Computed values

| crystal | symmetry | functional | result |
|---|---|---|---|
| Co<sub>8</sub>N | Fm-3m | DFT (r2SCAN) | absorption of a small sphere in water (400 to 700 nm) 13 μm²/μm³; absorption of a small sphere in water (700 to 1350 nm) 4.3 μm²/μm³ |
| Tl<sub>2</sub>Pd<sub>3</sub>PtS<sub>6</sub> | P-3m1 | DFT (r2SCAN) | hole mass (in the ab plane) 0.96 m_e; hole mass (along c) 0.55 m_e |